DFT results

- intermetallic BaSn (Cmcm, orthorhombic), valence-band holes: HSE06 + SOC Seebeck coefficient at 900 K (doping 1e+18 per cm³) -12 μV/K, Seebeck coefficient at 900 K (doping 1e+19 per cm³) -11 μV/K, Seebeck coefficient at 900 K (doping 1e+20 per cm³) -8 μV/K, Seebeck coefficient at 900 K (doping 1e+21 per cm³) 11 μV/K